* Rb2BeH4(001) surface (Pnma): DFT-r2SCAN E_surf 0.23 J/m^2
* ErNiIn(11-20) surface (P-62m), no spin: DFT-r2SCAN E_surf 1.40 J/m^2
* TaMo2O8(11-2) surface (Cm): r²SCAN+U+rVV10 E_surf 0.64 J/m^2
* Ge3Te2O12(20-21) surface (P-6): DFT-r2SCAN (remark: may be polar) E_surf 0.82 J/m^2
* TiW7(113) surface (P4/mmm): DFT-r2SCAN E_surf 3.68 J/m^2
* famatinite Cu3SbS4 (I-42m), (112) surface: r²SCAN+rVV10 E_surf 0.48 J/m^2
* TiRu4Ga5(0001) surface (P-3m1): DFT-r2SCAN E_surf 1.43 J/m^2
* KLa3Te4(101) surface (I4/mmm): r²SCAN+rVV10 E_surf 0.64 J/m^2
* BeAl2C2(01-12) surface (R3m): DFT-r2SCAN (remark: may be polar) E_surf 1.83 J/m^2
* w-BAs(10-10) surface: DFT-r2SCAN E_surf 1.25 J/m^2
* Pb2InTe2Br(001) surface (Immm): r²SCAN+rVV10 E_surf 0.28 J/m^2
* Rh2SnAs(10-1) surface (P21): r²SCAN+rVV10 E_surf 0.84 J/m^2
* Mg2Pd4InSn(01-15) surface (R-3m): DFT-r2SCAN E_surf 1.17 J/m^2
* RaPb2TeSe2(01-13) surface (P-3m1): r²SCAN+rVV10 E_surf 0.39 J/m^2
* Ac3Co2Ni4B6C3(118) surface (I4/mmm), no spin: DFT-PBEsol E_surf 1.47 J/m^2
* Ca2Rh3Ir3B4(001) surface (P2/m): DFT-r2SCAN E_surf 2.23 J/m^2